At the LAK on r2SCAN geometries level, a Zn atom (bonded to 4 O; 2.50 Å from the defect) at interstitial H (charge +1; as a hydroxyl; nearest metals In at 2.5 Å, Ga at 2.5 Å, Zn at 2.5 Å, In at 2.5 Å and In at 3.0 Å) in amorphous InGaZnO4 (remark: such values missed their lab check; a learned potential made the glass; the sign means little, as η is near 1) shows a ⁶⁷Zn quadrupolar coupling constant C_Q of -23.6 MHz.
According to HSE06 on r2SCAN geometries, a Zn atom (bonded to 4 O; 2.47 Å from the defect) at interstitial H (charge +1; as a hydroxyl; nearest metals Zn at 2.5 Å, Zn at 2.6 Å, In at 2.7 Å, In at 3.0 Å and Zn at 3.3 Å) in a-InGaZnO (In:Ga:Zn = 5:1:6) (remark: such values missed their lab check; a learned potential made the glass) has a ⁶⁷Zn quadrupolar coupling constant C_Q of -31.6 MHz.